vdW-DF2 predicts that magnesium zirconate (Cm) (remark: doubtful) has an orientationally averaged effective hole mass (harmonic average) of 4.059 m₀.

GFN1-xTB (tight binding) predicts that W$_2$Mo$_2$S$_7$Se (Pm) (-1.5% biaxial strain in the (001) plane) (remark: doubtful: it relaxed to a cell whose proportions differ from the given one's by over 8%) has an orientationally averaged effective hole mass (harmonic average) of 0.860 m₀, an energy difference ΔE with respect to the unstrained lattice of 5.224 meV/atom and an average in-plane normal stress (+ tensile, − compressive) of -3.295 GPa.

DFT-PBE predicts that Sn$_2$GeSiN$_4$ (Pmc2$_1$) (remark: doubtful) has an orientationally averaged effective hole mass (harmonic average) of 0.447 m₀.

DFT-PBE predicts that a 2D sheet of ordered In$_{0.75}$Ga$_{0.25}$S (+0.5% biaxial strain in its plane) has an orientationally averaged effective hole mass (harmonic average) of 6.286 m₀.

DFT (LDA) predicts that MgSnZn$_2$O$_4$ (Cm) (+1.5% uniaxial strain along [001]) has an orientationally averaged effective hole mass (harmonic average) of 1.270 m₀, an energy difference ΔE with respect to the unstrained lattice of 0.663 meV/atom and an applied uniaxial stress (σ > 0 for tension) of 1.213 GPa.

r2SCAN+D3(BJ) predicts that ordered In$_{0.125}$Ga$_{0.875}$Se (P3m1) has an orientationally averaged effective hole mass (harmonic average) of 0.259 m₀.

DFT-PBE predicts that ordered Sc$_{0.6}$Al$_{0.4}$N (R-3m) has an orientationally averaged effective hole mass (harmonic average) of 0.447 m₀.

DFT-PBEsol gives Ge$_3$Hf$_3$N$_8$ (P-6) an orientationally averaged effective hole mass (harmonic average) of 1.278 m₀.